* (111) face of bare gold, ordered monolayer of the carboxylic acid C7H5F9O2 (R-COOH → RCOO* + ½ H2, R = 1H,1H,2H,2H-perfluorohexyl): rev-vdW-DF2 (remark: this kind of calculation missed its lab check; without the herringbone reconstruction) grafting density giving the lowest per-molecule energy (of 2.29, 2.75 and 3.43) 2.29 molecules/nm²
* (111) face of bare palladium, ordered monolayer of the phosphonic acid C10H6F17O3P (R-PO(OH)2 → RPO3H* + ½ H2, R = 1H,1H,2H,2H-perfluorodecyl): optB88-vdW on rev-vdW-DF2 geometries (remark: this kind of calculation missed its lab check; r2SCAN+rVV10's magnetism here may be an artefact; at one density or more, without spin, though the layer may be magnetic) grafting density giving the lowest per-molecule energy (of 2.54, 3.05 and 3.81) 3.05 molecules/nm²
* (110) face of bare copper, ordered monolayer of the carboxylic acid C9H18O2 (R-COOH → RCOO* + ½ H2, R = octyl): r2SCAN+rVV10 on rev-vdW-DF2 geometries (remark: this kind of calculation missed its lab check) grafting density giving the lowest per-molecule energy (of 3.72, 4.46 and 5.58) 4.46 molecules/nm²
* clean RuAl(110) surface, ordered monolayer of the carboxylic acid C9H18O2 (R-COOH → RCOO* + ½ H2, R = octyl): r2SCAN+rVV10 on rev-vdW-DF2 geometries (remark: this kind of calculation missed its lab check; r2SCAN+rVV10's magnetism here may be an artefact) grafting density giving the lowest per-molecule energy (of 3.19, 3.99 and 5.32) 5.32 molecules/nm²
* (110) face of bare molybdenum, ordered monolayer of the carboxylic acid C8H8O2 (R-COOH → RCOO* + ½ H2, R = benzyl): optB88-vdW on rev-vdW-DF2 geometries (remark: this kind of calculation missed its lab check; at one density or more, a carboxylate has bent over, and binds through its carbon too) grafting density giving the lowest per-molecule energy (of 3.58, 4.09 and 4.77) 4.09 molecules/nm²
* bare Ir(111), ordered monolayer of the sulfonic acid C6H6O3S (R-SO3H → RSO3* + ½ H2, R = phenyl): rev-vdW-DF2 (remark: this kind of calculation missed its lab check) grafting density giving the lowest per-molecule energy (of 3.93, 4.49 and 5.24) 5.24 molecules/nm²
* bare anatase TiO<sub>2</sub>(101) slab, ordered monolayer of the carboxylic acid C7HF5O2 (R-COOH → RCOO* + H*, R = pentafluorophenyl, H* on a surface anion): r2SCAN+rVV10 on rev-vdW-DF2 geometries (remark: this kind of calculation missed its lab check) grafting density giving the lowest per-molecule energy (of 2.07, 2.58 and 3.45) 2.58 molecules/nm²
* clean RuO<sub>2</sub>(110) surface, ordered monolayer of the sulfonic acid C6H6O3S (R-SO3H → RSO3* + H*, R = phenyl, H* on a surface anion): r2SCAN+rVV10 on rev-vdW-DF2 geometries (remark: this kind of calculation missed its lab check; r2SCAN+rVV10's magnetism here may be an artefact; at one density or more, not every molecule is bonded to the surface; at one density or more, without spin, though the layer may be magnetic) grafting density giving the lowest per-molecule energy (of 2.55, 3.4 and 5.1) 2.55 molecules/nm²
* (10-10) face of bare ruthenium, ordered monolayer of the carboxylic acid C13H26O2 (R-COOH → RCOO* + ½ H2, R = dodecyl): r2SCAN+rVV10 on rev-vdW-DF2 geometries (remark: this kind of calculation missed its lab check) grafting density σ with the lower energy per molecule (tested at 3.49 and 4.36) 4.36 molecules/nm²
* clean AlN(10-10) surface, ordered monolayer of the phosphonic acid C6H7O3P (R-PO(OH)2 → RPO3H* + H*, R = phenyl, H* on a surface anion): optB88-vdW on rev-vdW-DF2 geometries (remark: this kind of calculation missed its lab check; at one density or more, protons moved, so the layer isn't quite the equation's product; at one density or more, the molecules pull a cation off the surface, and may etch it) grafting density giving the lowest per-molecule energy (of 2.59, 3.24 and 4.32) 3.24 molecules/nm²
* bare rutile SnO<sub>2</sub>(110), ordered monolayer of the thiol C6HF5S (R-SH → RS* + H*, R = pentafluorophenyl, H* on a surface anion): rev-vdW-DF2 (remark: this kind of calculation missed its lab check; sensitive to the slab's thickness) grafting density giving the lowest per-molecule energy (of 1.86, 2.33 and 3.11) 1.86 molecules/nm²
* (0001) face of bare titanium, ordered monolayer of the amine C10H6F17N (R-NH2 → RNH2*, R = 1H,1H,2H,2H-perfluorodecyl): optB88-vdW on rev-vdW-DF2 geometries (remark: this kind of calculation missed its lab check; r2SCAN+rVV10's magnetism here may be an artefact; at one density or more, without spin, though the layer may be magnetic) grafting density giving the lowest per-molecule energy (of 2.25, 2.69 and 3.37) 2.69 molecules/nm²
* (110) face of bare tantalum, ordered monolayer of the thiol C12H10S (R-SH → RS* + ½ H2, R = biphenyl-4-yl): r2SCAN+rVV10 on rev-vdW-DF2 geometries (remark: this kind of calculation missed its lab check; at one density or more, a packing with broken molecules is lower, so the layer may not last) grafting density giving the lowest per-molecule energy (of 3.72, 4.35 and 5.21) 3.72 molecules/nm²
* pristine (0001) surface of hexagonal La<sub>2</sub>O<sub>3</sub>, ordered monolayer of the alcohol C8H18O (R-OH → RO* + H*, R = octyl, H* on a surface anion): rev-vdW-DF2 (remark: this kind of calculation missed its lab check; at one density or more, includes a rearrangement of the surface) grafting density giving the lowest per-molecule energy (of 2.99, 3.74 and 4.99) 3.74 molecules/nm²
* (111) face of bare nickel, ordered monolayer of the amine C8H19N (R-NH2 → RNH2*, R = octyl): optB88-vdW on rev-vdW-DF2 geometries (remark: this kind of calculation missed its lab check; at one density or more, not every molecule is bonded to the surface) grafting density giving the lowest per-molecule energy (of 3.85, 4.81 and 5.5) 3.85 molecules/nm²
* bare (1-102)-oriented α-Al<sub>2</sub>O<sub>3</sub> substrate, ordered monolayer of the amine C4H11N (R-NH2 → RNH2*, R = butyl): rev-vdW-DF2 (remark: this kind of calculation missed its lab check) grafting density σ with the lower energy per molecule (tested at 2.74 and 4.11) 2.74 molecules/nm²
* bare wurtzite ZnO(10-10), ordered monolayer of the alcohol C8H18O (R-OH → RO* + H*, R = octyl, H* on a surface anion): BEEF-vdW on rev-vdW-DF2 geometries (remark: this kind of calculation missed its lab check; at one density or more, protons moved, so the layer isn't quite the equation's product) grafting density giving the lowest per-molecule energy (of 2.98, 3.98 and 4.47) 3.98 molecules/nm²
* diamond(111) with complete H termination of the top C atoms, one H each, ordered monolayer of the alkyne C20H38 (C-H* + R-C≡CH → C-CH=CHR*, R = octadecyl): rev-vdW-DF2 (remark: this kind of calculation missed its lab check) grafting density giving the lowest per-molecule energy (of 3.65, 4.56 and 5.21) 5.21 molecules/nm²
* bare WC(0001), ending in W, ordered monolayer of the amine C10H6F17N (R-NH2 → RNH2*, R = 1H,1H,2H,2H-perfluorodecyl): r2SCAN+rVV10 on rev-vdW-DF2 geometries (remark: this kind of calculation missed its lab check) grafting density giving the lowest per-molecule energy (of 2.28, 2.73 and 3.42) 3.42 molecules/nm²
* bare Nb(110), ordered monolayer of the amine C8H19N (R-NH2 → RNH2*, R = octyl): rev-vdW-DF2 (remark: this kind of calculation missed its lab check) grafting density giving the lowest per-molecule energy (of 3.72, 4.34 and 5.21) 3.72 molecules/nm²
* bare tetragonal W<sub>2</sub>N(001), of the β-Mo<sub>2</sub>N type, ordered monolayer of the amine C8H19N (R-NH2 → RNH2*, R = octyl): optB88-vdW on rev-vdW-DF2 geometries (remark: this kind of calculation missed its lab check) grafting density σ with the lower energy per molecule (tested at 3.64 and 5.46) 3.64 molecules/nm²
* (111) face of bare rhodium, ordered monolayer of the carboxylic acid C11H5F17O2 (R-COOH → RCOO* + ½ H2, R = 1H,1H,2H,2H-perfluorodecyl): r2SCAN+rVV10 on rev-vdW-DF2 geometries (remark: this kind of calculation missed its lab check) grafting density giving the lowest per-molecule energy (of 2.3, 2.68 and 3.22) 2.68 molecules/nm²
* clean GaN(10-10) surface, ordered monolayer of the thiol C11H25NS (R-SH → RS* + H*, R = 11-aminoundecyl, H* on a surface anion): BEEF-vdW on rev-vdW-DF2 geometries (remark: this kind of calculation missed its lab check) grafting density giving the lowest per-molecule energy (of 2.43, 3.04 and 4.06) 3.04 molecules/nm²
* bare NiAl(110), ordered monolayer of the phosphonic acid C4H11O3P (R-PO(OH)2 → RPO3H* + ½ H2, R = butyl): r2SCAN+rVV10 on rev-vdW-DF2 geometries (remark: this kind of calculation missed its lab check) grafting density σ with the lower energy per molecule (tested at 3.46 and 4.33) 4.33 molecules/nm²
* (111) face of bare aluminum, ordered monolayer of the thiol C12H26S (R-SH → RS* + ½ H2, R = dodecyl): BEEF-vdW on rev-vdW-DF2 geometries (remark: this kind of calculation missed its lab check) grafting density giving the lowest per-molecule energy (of 3.63, 4.15 and 4.84) 3.63 molecules/nm²
* (0001) face of bare cobalt, ordered monolayer of the phosphonic acid C10H6F17O3P (R-PO(OH)2 → RPO3H* + ½ H2, R = 1H,1H,2H,2H-perfluorodecyl): r2SCAN+rVV10 on rev-vdW-DF2 geometries (remark: this kind of calculation missed its lab check) grafting density giving the lowest per-molecule energy (of 2.72, 3.17 and 3.81) 3.81 molecules/nm²
* clean ZrN(100) surface, ordered monolayer of the thiol C12H26S (R-SH → RS* + ½ H2, R = dodecyl): rev-vdW-DF2 (remark: this kind of calculation missed its lab check) grafting density giving the lowest per-molecule energy (of 3.18, 3.82 and 4.77) 3.82 molecules/nm²
* pristine Ta-terminated θ-TaN (0001) surface, ordered monolayer of the amine C12H27N (R-NH2 → RNH2*, R = dodecyl): BEEF-vdW on rev-vdW-DF2 geometries (remark: this kind of calculation missed its lab check) grafting density giving the lowest per-molecule energy (of 3.84, 4.48 and 5.38) 4.48 molecules/nm²
* bare Ag(111), ordered monolayer of the carboxylic acid C8H8O2 (R-COOH → RCOO* + ½ H2, R = benzyl): rev-vdW-DF2 (remark: this kind of calculation missed its lab check) grafting density giving the lowest per-molecule energy (of 3.47, 3.97 and 4.63) 3.47 molecules/nm²
* bare TiC(100), ordered monolayer of the amine C4H11N (R-NH2 → RNH2*, R = butyl): r2SCAN+rVV10 on rev-vdW-DF2 geometries (remark: this kind of calculation missed its lab check) grafting density giving the lowest per-molecule energy (of 3.57, 4.29 and 5.36) 3.57 molecules/nm²
* (110) face of bare tungsten, ordered monolayer of the carboxylic acid C13H23F3O2 (R-COOH → RCOO* + ½ H2, R = 12,12,12-trifluorododecyl): BEEF-vdW on rev-vdW-DF2 geometries (remark: this kind of calculation missed its lab check; at one density or more, a carboxylate has bent over, and binds through its carbon too) grafting density giving the lowest per-molecule energy (of 3.54, 4.04 and 4.72) 4.04 molecules/nm²
* H-terminated Ge(111) (one H per surface Ge atom), ordered monolayer of the alkyne C20H38 (Ge-H* + R-C≡CH → Ge-CH=CHR*, R = octadecyl): r2SCAN+rVV10 on rev-vdW-DF2 geometries (remark: this kind of calculation missed its lab check) grafting density σ with the lower energy per molecule (tested at 3.61 and 4.81) 4.81 molecules/nm²